[hybrid DFT (HSE06)] MgO (Fm-3m), Tc on Mg's site, charge +3, spin 1, about D4h symmetry, nucleus: Tc with 6 O at 1.93 to 2.01 Å, part of the defect and with the most spin (remark: not checked against measurements): quadrupole coupling constant C_Q of ⁹⁹Tc = 34.8 MHz, η_Q = 0.00